Crystal	Symmetry	Theory	Result
TiTaCSn	P3m1	PBE	near-Fermi-level density of states (DOS, window half-width ≈ 0.2 eV) 0.787 states/eV per atom
HfPtSi	No. 216	LDA	wavenumber of the lowest-lying optical phonon at the Brillouin zone centre (negative if imaginary) 187.7 cm⁻¹